1. SiH4* + F* → SiH3* + HF* on Ir(211) predosed to 12.8 F per nm², surface cell area 1.09 nm²: harmonic transition-state theory on r2SCAN+rVV10//rev-vdW-DF2 (remark: the same calculation in rev-vdW-DF2 missed its lab check on clean surfaces' barriers; the layer rearranges into a higher form than its reference, and a lower one may exist; an adsorbed state may be short-lived; a pose with a barely broken bond is lower; the products may have a lower form, or attract) log10 of the reverse reaction rate per site in s⁻¹ at unit coverages and 300 °C -1.0